PBE gives CuRh (space group P-6m2, no. 187) a volume of 13.3 Å³ per atom.
LDA predicts that a sheet of InBiPBr (remark: without LO-TO splitting) has a highest zone-center phonon of 257 cm⁻¹.